r²SCAN predicts that Mo on the Si site at the (101) twin boundary in MnP-type NiSi (GB solute coverage = 1.98 atoms nm⁻²) (remark: a lower structure may exist) has a minimum Mo-Ni internuclear distance of 2.40 Å, a minimum Mo-Si internuclear distance of 2.81 Å, a Bader charge on the molybdenum solute of 0.83 e and an expansion normal to the boundary relative to the clean boundary of 0.03 Å.